rVV10 predicts that C$_5$H$_8$Cl$_8$Ta$_2$O$_5$ (P2$_1$/c) has a wavenumber of the lowest-lying optical phonon at the Brillouin zone centre (negative if imaginary) of 19.83 cm^-1.
DFT-PBEsol predicts that Cs$_2$Ca$_2$PAs (P4mm) has a wavenumber of the lowest-lying optical phonon at the Brillouin zone centre (negative if imaginary) of 45.25 cm^-1.
PET-OMat-S (machine-learned potential) gives NiAg$_3$InBi (P3m1) a wavenumber of the lowest-lying optical phonon at the Brillouin zone centre (negative if imaginary) of 52.69 cm^-1.
rVV10 gives C$_6$H$_{15}$Cl$_3$CuN$_2$O (Pna2$_1$) (P = 1 GPa) a wavenumber of the lowest-lying optical phonon at the Brillouin zone centre (negative if imaginary) of 34.77 cm^-1.
DFT-r2SCAN predicts that α-NbO$_2$ (I4$_1$/a) has a wavenumber of the lowest-lying optical phonon at the Brillouin zone centre (negative if imaginary) of 72.18 cm^-1.
SevenNet-l3i5 (machine-learned potential) predicts that CuAu$_6$In$_2$ (C2/m) has a wavenumber of the lowest-lying optical phonon at the Brillouin zone centre (negative if imaginary) of 27.51 cm^-1.
DFT-PBEsol predicts that Zn3In2Se6 (R3) has a wavenumber of the lowest-lying optical phonon at the Brillouin zone centre (negative if imaginary) of 44.36 cm^-1.
CHGNet 0.3.0 (machine-learned potential) predicts that Ba3FeSb2O6 (P-3m1) has a wavenumber of the lowest-lying optical phonon at the Brillouin zone centre (negative if imaginary) of -33.10 cm^-1.
SG4 predicts that NiHgC$_6$N$_6$ (Fm$\bar{3}$m) has a wavenumber of the lowest-lying optical phonon at the Brillouin zone centre (negative if imaginary) of 33.04 cm^-1, an average high-frequency dielectric constant of 2.685, a directionally averaged long-wavelength refractive index of 1.639 and a birefringence (n$_e$ − n$_o$) of 0.000.
PET-MAD-S 1.6 (machine-learned potential) predicts that Ba$_2$CdSe$_2$F$_2$ (P$\bar{4}$m2) has a wavenumber of the lowest-lying optical phonon at the Brillouin zone centre (negative if imaginary) of 60.87 cm^-1.
HISS predicts that Al$_2$TaC$_2$ (Immm) has a wavenumber of the lowest-lying optical phonon at the Brillouin zone centre (negative if imaginary) of 151.2 cm^-1.
rVV10 predicts that TiFe2Ga (P4/mmm) has a wavenumber of the lowest-lying optical phonon at the Brillouin zone centre (negative if imaginary) of 166.1 cm^-1.
DFT-PBEsol predicts that Mg$_2$SnSiN$_4$ (I$\bar{4}$) (biaxially strained by -4.5% in the (001) plane, cell otherwise fixed) has a wavenumber of the lowest-lying optical phonon at the Brillouin zone centre (negative if imaginary) of 215.6 cm^-1, an average high-frequency dielectric constant of 5.059, a directionally averaged long-wavelength refractive index of 2.249 and a birefringence (n$_e$ − n$_o$) of 0.082.
MACE-MPA-0 (machine-learned potential) gives SnPd$_3$Te$_6$ (R3m) a wavenumber of the lowest-lying optical phonon at the Brillouin zone centre (negative if imaginary) of 19.77 cm^-1.
EAM (force field) gives Co$_2$Pd$_3$Fe (Pmm2) a wavenumber of the lowest-lying optical phonon at the Brillouin zone centre (negative if imaginary) of 63.86 cm^-1.
MACE-MPA-0 (machine-learned potential) gives Al3NbO7 (Pnma) a wavenumber of the lowest-lying optical phonon at the Brillouin zone centre (negative if imaginary) of -48.66 cm^-1.
PET-MAD-S 1.6 (machine-learned potential) gives Y5ZrZn6 (Immm) a wavenumber of the lowest-lying optical phonon at the Brillouin zone centre (negative if imaginary) of 51.25 cm^-1.
GFN1-xTB (tight binding) gives Ti$_3$MoN$_4$ (R$\bar{3}$m) a wavenumber of the lowest-lying optical phonon at the Brillouin zone centre (negative if imaginary) of -158.3 cm^-1.
PET-OMat-S (machine-learned potential) gives Zr$_4$CuZnGa$_2$ (R$\bar{3}$m) a wavenumber of the lowest-lying optical phonon at the Brillouin zone centre (negative if imaginary) of 59.85 cm^-1.
PET-MAD-S 1.6 (machine-learned potential) gives ZrPdAl (Imma) a wavenumber of the lowest-lying optical phonon at the Brillouin zone centre (negative if imaginary) of 94.91 cm^-1.
rVV10 gives CS2 (P42/mnm) (at 2 GPa) a wavenumber of the lowest-lying optical phonon at the Brillouin zone centre (negative if imaginary) of 78.11 cm^-1.
PET-OMat-S (machine-learned potential) gives In$_2$Hf$_3$N$_4$ (P$\bar{3}$m1) a wavenumber of the lowest-lying optical phonon at the Brillouin zone centre (negative if imaginary) of 19.48 cm^-1.
PET-OMat-S (machine-learned potential) gives Cd3SnMgSe5 (R3m) a wavenumber of the lowest-lying optical phonon at the Brillouin zone centre (negative if imaginary) of 27.68 cm^-1.
MACE-MPA-0 (machine-learned potential) predicts that MgSc$_3$Se (Cmmm) has a wavenumber of the lowest-lying optical phonon at the Brillouin zone centre (negative if imaginary) of -52.35 cm^-1.